- (2×2)-O_fcc/Ir(111) at θ_O = 0.25, surface Ir atom (bonded to O and 9 Ir, and to Ga of the adsorbate; 1.2 Å below the adsorbate-free surface's top heavy atom; one of 3 alike) beside reacted GaMe3 (split into CH3Ga (on Ir) and 2 × CH3 (on Ir)), surface coverage 0.98 nm⁻²: r2SCAN+rVV10 (remark: other products may be lower) d(Ir–O) 2.06 Å, shortest Ir–Ir bond length 2.70 Å, longest Ir–Ir bond length 2.77 Å, Ir–Ga bond length to the adsorbate 2.49 Å